[HSE06] W on Ga's site with added H near the interface of amorphous SiO2 on amorphous InGaZnO4, 0.3 Å into the amorphous InGaZnO4 from interface 1 (remark: one site in one model; the glass itself may hold the carrier; the passivant doesn't stay bonded at the defect; an unsure charge correction; its depth differs with its charge; not checked against measurements): ε(+4/+3) − E_VBM, a-InGaZnO4 = 1.76 eV